First-principles data

Calculations on hexagonal W2Fe3Si (P63/mmc, No. 194) with r2SCAN meta-GGA (remark: doubtful) yield a formation energy per atom of -0.15 eV atom⁻¹.
With DFT (PBEsol), we obtain for SrCuSeF (P4/nmm) a formation energy per atom of -2.05 eV atom⁻¹.
Calculations on tetragonal W4Mn (I4/m, No. 87) with r2SCAN+rVV10 yield a magnetic moment per atom of 0.40 Bohr magnetons per atom.
With AM05, we obtain for orthorhombic Zr2ZnC (Cmcm, No. 63) a density of states within about 0.2 eV of the Fermi energy of 0.468 states/eV per atom.
Calculations on a substitutional Si impurity at the Pt site in A15 Nb3Pt (Pm-3n, No. 223) (site fraction 1/8) with DFT (PBEsol) yield a density of states within about 0.4 eV of the Fermi energy of 0.970 states/eV per atom.
With DFT (PBEsol), we obtain for a neutral Pt antisite on the Al site in tetragonal ScPt6Al (P4/mmm, No. 123) (32-atom supercell) a density of states within about 0.4 eV of the Fermi energy of 0.733 states/eV per atom.
Calculations on Rh3Co7 (Amm2) with GAM (remark: doubtful: it includes the strain energy of another functional's geometry) yield a formation energy per atom of 0.02 eV atom⁻¹.
Calculations on monoclinic V2WSi3Ge3 (C2, No. 5) with MACE-MPA-0 (machine-learned potential) yield a formation energy per atom of -0.24 eV atom⁻¹.
Calculations on triclinic ZnGa2SeTe3 (P1, No. 1) with r2SCAN meta-GGA yield a K0 of 37 GPa.
Calculations on rhombohedral ordered IrSbSe0.75S0.25 (R3, No. 146) with PET-OMAD-S (machine-learned potential) yield a formation energy per atom of -0.48 eV atom⁻¹.
Calculations on Te substituting for Se in TiSnS3Se (Imm2) (1 in 6) with DFT (PBEsol) yield a ΔE_sub of 0.30 eV.
Calculations on a substitutional Lu impurity at the La site (8-fold site) in monoclinic lanthanum oxyorthosilicate (P21/c, No. 14) (site fraction 1/8) with DFT-LDA (remark: doubtful: it includes the strain energy of another functional's geometry) yield a ΔE_sub of 0.60 eV.
Calculations on the (10-10) surface of UPtIn (P-62m) (12.6 Å film) with DFT (PBEsol) yield a work function φ of 3.36 eV.
With TASK, we obtain for the neutral Ag self-interstitial in tetragonal Ag9ZnIn2 (P4/mmm, No. 123) (24-atom supercell) a density of states within about 0.4 eV of the Fermi energy of 0.252 states/eV per atom.
Calculations on a neutral Bi vacancy defect in rhombohedral ScBiO3 (R-3, No. 148) (30-atom supercell) with HSE06 hybrid DFT yield a calculated gap between the highest occupied and lowest unoccupied levels of 0.000 eV.
With r2SCAN meta-GGA, we obtain for a film, in (010) orientation, of PtAg3 (slab thickness ca. 8 Å, Miller indices {110} in the underlying cubic lattice, Cu substitution at the outermost Ag positions) a work function φ of 4.68 eV.